When the (001) tetragonal GeSiO4 surface (space group P-421m, #113) (16.7 Å thick) is calculated with DFT (PBE), the E_vac − E_CBM is 5.33 eV. When the (100) tetragonal Cd3SSe2 surface (space group I-4m2, #119) (8.6 Å thick) is calculated with DFT (PBEsol), the E_vac − E_CBM is 4.40 eV. When an isolated sheet of HfSe2 (in-plane strain ε_xx = ε_yy = -0.8%) is calculated with DFT-LDA, the E_vac − E_CBM is 5.34 eV. We ran DFT (PBE) on the (11-20) surface of TlInP2 (space group R3m) (10.7 Å film) and found that its E_vac − E_CBM is 4.52 eV. When a sheet of 2H-WSSe (space group P63mc) (2 layers) is calculated with DFT (PBE) (remark: doubtful), the E_vac − E_CBM is 4.68 eV. When a sheet of SnGeSe4 is calculated with PBE+D3, the E_vac − E_CBM is 5.54 eV. We ran PBE+D3(BJ) on the (110) cubic KCsO surface (space group F-43m, #216) (7.0 Å thick) and found that its E_vac − E_CBM is 1.36 eV. When the (001) orthorhombic AgLuSe2 surface (space group P212121, #19) (20.1 Å thick) is calculated with DFT (PBEsol), the E_vac − E_CBM is 4.76 eV. We ran hybrid DFT (HSE06) on the (001) pyrite-type PtP2 surface (space group Pa-3, #205) (5.7 Å thick) and found that its E_vac − E_CBM is 4.78 eV. When the (100) orthorhombic SrSbBr surface (space group Fdd2, #43) (6.2 Å thick) is calculated with DFT (PBEsol) (remark: doubtful: the cells may differ in a second way, such as a distortion that only some of them made, so their differences needn't come from the stated change), the E_vac − E_CBM is 3.77 eV. We ran vdW-DF2 on an isolated sheet of rhombohedral CrBr3 (1 monolayer) and found that its E_vac − E_CBM is 5.17 eV. When a (11-20) thin film of GaInSb2 (approx. thickness 9 Å, P instead of the outermost Sb) is calculated with DFT (PBE), the E_vac − E_CBM is 3.87 eV. When the (001) rutile MgF2 surface (7.7 Å thick) is calculated with DFT (PBE), the E_vac − E_CBM is 1.90 eV. We ran DFT (r2SCAN) on the (11-20) rhombohedral In5NAs4 surface (space group R3m, #160) (4.2 Å thick) and found that its E_vac − E_CBM is 3.79 eV. We ran PBE+D4 on the (0001) corundum-type Ga2O3 surface (13.4 Å thick) and found that its E_vac − E_CBM is 4.05 eV. As measured, Ga2O3 (C2/m) has an electron affinity of 4 eV. We ran rVV10 on an isolated sheet of trigonal WSeTe (space group P-3m1, #164) (3-layer) (remark: doubtful) and found that its E_vac − E_CBM is 4.25 eV. We ran PBE+D3(BJ) on an isolated sheet of monoclinic Ti2AsPCl2 (space group Pm, #6) (1 monolayer) (remark: doubtful) and found that its E_vac − E_CBM is 4.49 eV. We ran DFT (PBE) on the (11-20) trigonal Al2GaPAs2 surface (space group P3m1, #156) (4.0 Å thick) and found that its E_vac − E_CBM is 3.61 eV. We ran DFT (PBE) on the (010) monoclinic SnGeSb2Te5 surface (space group Cm, #8) (6.2 Å thick) and found that its E_vac − E_CBM is 3.73 eV. We ran PBEsol+D3(BJ) on the (001) surface of Sb2O3 (space group Pccn) (10.8 Å film) and found that its E_vac − E_CBM is 3.39 eV. We ran DFT (PBE) on the (111) alpha-Li2O surface (16.0 Å thick) and found that its E_vac − E_CBM is 0.98 eV. We ran DFT (r2SCAN) on an isolated sheet of In2Sb2Te5Se (remark: doubtful) and found that its E_vac − E_CBM is 4.43 eV. When an isolated sheet of In2SeS (in-plane strain ε_xx = ε_yy = -1.2%) is calculated with DFT (PBEsol) (remark: doubtful), the E_vac − E_CBM is 4.38 eV. We ran PBE+D3 on the (100) surface of Ga2AlP3 (space group I-4m2) (3.9 Å film) and found that its E_vac − E_CBM is 3.71 eV. When the (0001) β-Si3N4 surface (4.4 Å thick) is calculated with DFT (PBE), the E_vac − E_CBM is 4.62 eV. Experimentally, Si3N4 (amorphous) has an electron affinity of 2.1 eV. We ran PBEsol+D3(BJ) on an isolated sheet of monoclinic Ga3Te2Se (space group Cm, #8) (2-layer) and found that its E_vac − E_CBM is 3.83 eV. When the (001) monoclinic GaLuO3 surface (space group C2/m, #12) (6.0 Å thick) is calculated with PBE+D3(BJ), the E_vac − E_CBM is 4.39 eV. We ran HSE06@PBE on an isolated sheet of monoclinic Nb2O5 (space group P21/m, #11) (1 monolayer) and found that its E_vac − E_CBM is 5.62 eV. Measurements on Nb2O5 (phase not stated) find an electron affinity of 4.25 eV. When a sheet of GeBi2Te4 (space group R-3m) (2 layers) is calculated with rev-vdW-DF2, the E_vac − E_CBM is 4.40 eV. When the (11-20) rhombohedral InAl3AsSb3 surface (space group R3m, #160) (17.3 Å thick) is calculated with rev-vdW-DF2, the E_vac − E_CBM is 4.30 eV. We ran HSE06@PBE on the (001) surface of ZrS2 (space group P21/c) (6.2 Å film) and found that its E_vac − E_CBM is 4.80 eV. When the (010) monoclinic AlGaInSb3 surface (space group Cm, #8) (6.6 Å thick) is calculated with PBE+D3, the E_vac − E_CBM is 4.48 eV.